amorphous In-Ga-Zn oxide (In:Ga:Zn = 1:1:2), In atom (neighbours O at 2.05, 2.14, 2.15, 2.16, 2.29 and 2.48 Å; nearest metal Zn at 2.98 Å), defect-free, quenched sample 5 | r²SCAN ΔSCF (remark: not checked against measurements; a learned potential made the glass) | XPS chemical shift ΔEb of the In 3d level relative to its mean in the defect-free film: -0.16 eV
amorphous HfO2 on amorphous InGa3Zn2O8, In atom (bonded to 5 O at 2.06 to 2.36 Å; 6.0 Å into the amorphous InGa3Zn2O8 from the interface) in a stack | HSE06 ΔSCF (remark: atoms' shifts narrowly missed their lab check; one small model of the interface) | EB − ⟨EB⟩ for In 3d (average taken inside the amorphous InGa3Zn2O8): 0.22 eV
a-InGaZnO4 at a low density of 5.24 g/cm³, nearest metal to an H on metal at interstitial H (charge -1) | LAK ΔSCF on r²SCAN geometries (remark: not checked against measurements; a learned potential made the glass; without the cell's charged background, about 0.2 eV higher per unit of positive charge; some sites include a lasting rearrangement of the glass; most sites probably have a lower form) | average In 3d binding energy shift for 10 sites occupied by In, with respect to the In average in the defect-free film: -0.25 eV | lowest shift in In 3d core-electron binding energy (ΔCEBE) among 10 indium sites, measured from the indium mean in the defect-free film: -0.58 eV | XPS binding-energy shift of In 3d from the indium average in the defect-free film (highest value among 10 sites where the probed atom is In): 0.41 eV | In 3d core-level binding energy shift relative to the In average in the defect-free film, averaged over the 5 sites bonded to 4 O and 1 H: -0.23 eV | In 3d core-level binding energy shift relative to the In average in the defect-free film, averaged over the 5 sites bonded to 5 O and 1 H: -0.26 eV
amorphous In-Ga-Zn oxide (In:Ga:Zn = 3:2:1), In atom (neighbours O at 2.07, 2.10, 2.11, 2.13 and 2.34 Å; nearest metal Zn at 2.94 Å; 2.56 Å from the defect) at interstitial H (charge +1; as a hydroxyl; nearest metals In at 2.6 Å, Ga at 2.6 Å, In at 2.8 Å, In at 3.1 Å and In at 3.1 Å) | HSE06 ΔSCF on r²SCAN geometries (remark: not checked against measurements; a learned potential made the glass; includes a lasting rearrangement of the glass; without the cell's charged background, about 0.2 eV higher per unit of positive charge) | XPS chemical shift ΔEb of the In 3d level relative to its mean in the defect-free film: 0.03 eV
amorphous In-Zn oxide (In:Zn = 1:3), In atom (with a share of the trapped electrons; neighbours O at 2.17, 2.18, 2.18 and 2.28 Å; nearest metal Zn at 2.86 Å; 1.93 Å from the defect) at an O vacancy (charge 0; the missing O was bonded to 2 In and 2 Zn; nearest metals Zn at 1.6 Å, Zn at 1.8 Å, In at 1.9 Å, In at 2.8 Å and Zn at 2.9 Å) | r²SCAN ΔSCF (remark: not checked against measurements; a learned potential made the glass) | XPS chemical shift ΔEb of the In 3d level relative to its mean in the defect-free film: 0.05 eV
In-Ga-Zn oxide (amorphous, 2:1:1 metal atomic ratio), In atom (with a share of the trapped electrons; neighbours O at 2.13, 2.16, 2.17 and 2.39 Å; nearest metal Zn at 2.88 Å; 1.91 Å from the defect) at an O vacancy (charge 0; the missing O was bonded to 2 In and 2 Zn; nearest metals Zn at 1.6 Å, In at 1.9 Å, In at 2.2 Å, Zn at 2.4 Å and In at 3.5 Å) | LAK ΔSCF on r²SCAN geometries (remark: not checked against measurements; a learned potential made the glass) | XPS chemical shift ΔEb of the In 3d level relative to its mean in the defect-free film: 0.07 eV
bixbyite In2O3 (space group Ia-3), Pd incorporated on the In sublattice, charge +1, on the In site with 6 O at 2.18 Å, atom: In with 6 O at 2.11 to 2.22 Å, 3.8 Å from the defect | PBEsol ΔSCF on r²SCAN geometries (remark: such values missed their lab check, which had only other elements) | In 3d BE shift referenced to the same crystallographic site in the pristine host: 0.33 eV | In 3d XPS chemical shift vs. the mean of all indium sites in the defect-free crystal: 0.34 eV
a-HfO2 on a-InGaZnO4, In atom (bonded to 5 O at 2.07 to 2.21 Å; 2.6 Å from the defect's centre; 4.5 Å into the amorphous InGaZnO4 from the interface) at an O vacancy (charge +2; 5.2 Å into the amorphous InGaZnO4 from the interface) in a stack | r²SCAN ΔSCF on HSE06 geometries (remark: atoms' shifts narrowly missed their lab check; one small model of the interface; includes a wider rearrangement of the stack; atoms move off their sites) | In 3d XPS peak shift toward higher binding energy from the average position inside the amorphous InGaZnO4 before the defect is introduced: 0.30 eV